Calculated properties

non-polar orthorhombic (Pbcn) HfO2 with Sb on 18.8% of the cation sites and compensating vacancies on 4.69% of the O sites, stress-free, one quasi-random Hf26Sb6O61 cell by r2SCAN+rVV10 -> mean Bader charge of Sb 1.99 e, mean Bader charge of Hf 2.73 e, mean Bader charge of O -1.36 e